DFT results

[PBEsol+DMFT] Co6PdPt5 (Immm, #71): computed band gap = 0.0 eV
[r²SCAN] Zn4SSe2Te(11-20) (R3m, #160), film 8.0 angstroms in thickness: computed band gap = 2.3 eV